DFT results

Crystal; Space group; Case; Method; Remark; Result
Mg3CdSe4; Pm-3m; -; r²SCAN+rVV10; -; magnetic moment 0.00 μB/atom
Sc15C19; No. 128; -; r²SCAN; -; "density 3.61 g/cm³; energy above competing phases -1 meV/atom; cohesive energy 6.59 eV/atom; states at Fermi level 0.27 per eV per atom"
YTiGe; I4/mmm; -; r²SCAN+rVV10; -; magnetic moment 0.61 μB/atom
Ba24Sr11InO36; No. 6; -; r²SCAN; -; "density 5.73 g/cm³; energy above competing phases 40 meV/atom; cohesive energy 5.16 eV/atom"
bridgmanite (MgSiO3); Pnma; (120) surface; r²SCAN; -; ionization potential 7.36 eV
Ag2HgGeO4; Fmm2; (100) surface; r²SCAN; -; surface energy 0.45 J/m2
Hf7TiSn8F48; No. 225; -; r²SCAN0; -; theoretical band gap 5.25 eV
CaCu5-type YNi5; -; -; r²SCAN; -; "largest atomic moment 0.51 μB; magnetisation 0.28 T; size of the spin polarisation at Fermi level 52 %; lead of parallel spins over the best other order 25 meV per magnetic atom"
Sr6ScAl(BO3)6; No. 148; -; HSE06; -; theoretical least direct gap 6.92 eV
Ca2PdGe3; P6/mmm; (11-21) surface; r²SCAN; -; surface energy 0.94 J/m2
Na2TiBr6 (0001) surface; No. 148; -; band alignment in G0W0 (on r²SCAN's bands); -; "ionisation energy by G0W0 8.59 eV; electron affinity by G0W0 5.09 eV"
Ag2CdSnTe4; No. 121; -; r²SCAN+rVV10, harmonic; -; "lowest optical phonon at Γ (negative if imaginary) by r2SCAN 24 cm⁻¹; highest phonon at Γ without the LO shift by r2SCAN 186 cm⁻¹; lowest phonon among the waves that double the cell (negative if imaginary) by r2SCAN 14 cm⁻¹; most imaginary phonon (negative, or 0 if there is none) by r2SCAN 0 cm⁻¹; top of the phonon spectrum by r2SCAN 192 cm⁻¹; mean phonon frequency by r2SCAN 100 cm⁻¹"
InCrO3; No. 161; -; r²SCAN+rVV10; -; "density 6.55 g/cm³; energy above competing phases 46 meV/atom; cohesive energy 5.12 eV/atom"
CsK4Bi4 (001) surface; No. 12; -; r²SCAN+rVV10; -; work function 2.00 eV
Ti2InN (10-10) surface; No. 194; -; r²SCAN; -; "adsorption energy of H by r2SCAN -0.55 eV; adsorption energy of OH by r2SCAN -1.606 eV; adsorption energy of H less that of OH by r2SCAN 1.06 eV"
Lu12Ta3TcO28; No. 5; -; r²SCAN; -; volume 12.7 Å³/atom
CuZr4S8; No. 216; -; r²SCAN; -; formation energy -1.66 eV/atom
BaCa7Nb8O24(O2)4; No. 1; -; r²SCAN; -; formation energy -2.85 eV/atom
MnTe2; No. 58; -; r²SCAN; -; theoretical band gap 0.00 eV
ZrCoNi; Imma; (103) surface; r²SCAN; -; work function 4.13 eV
SrHfAs2 (10-14) surface; No. 166; -; r²SCAN; -; work function 3.73 eV
Ho5SbTe5; No. 12; -; r²SCAN+rVV10; 4f moments left out; magnetic moment 0.00 μB/atom
CaRuO4; No. 2; -; r²SCAN; -; magnetic moment 0.00 μB/atom
Zn2SnGeP4; I-4; -; HSE06 with spin-orbit coupling where it matters, at 300 K; -; density-of-states mass of the holes in HSE06 0.87 mₑ